DFT results

Compound, Space group, Theory, Bulk over shear modulus, Longitudinal sound speed [km/s], Transverse sound speed [km/s], Mean sound speed [km/s], Debye temperature [K], Minimum lattice thermal conductivity [W/(m K)]
Na₂Y(CO₃)₂(OH), #15, r2SCAN+rVV10, 2.47, 5.12, 2.63, 2.94, 391, 1.1